Calculated properties

| formula | symmetry | system | theory | result |
|---|---|---|---|---|
| tetragonal ordered Ta0.625Nb0.375 | P4/mmm | - | LDA+SOC | electronic density of states near the Fermi level (within about 0.2 eV) 1.498 states/eV per atom |
| tetragonal Ag2Bi2ZrO4Se2 | I4/mmm | - | BEEF-vdW | 50th-percentile optical transition energy 3.850 eV |
| rhombohedral Sn3HgSTe3 | R3m | - | DFT-PBEsol | theoretical density 7.217 g/cm^3; mean nearest-neighbour distance 2.999 Å; a 4.338 Å; lattice parameter c 41.16 Å; mean bond length between the Sn site and its 6 nearest neighbours 3.038 Å |
| monoclinic Mo2ReS4Se2 | Cm | at 4 GPa | rev-vdW-DF2 | cell volume per atom 17.3 Å³/atom |